[DFT (PBEsol)] Nb4CuTe8 in F-43m: formation energy per atom = -0.37 eV/atom
[BEEF-vdW] Fe2S3N in C2/m, monoclinic, C2/m-ordered, unlike-pair fraction 50% (remark: doubtful: it includes the strain energy of another functional's geometry): energy per atom referenced to the Pm atomic arrangement = -17.42 meV per atom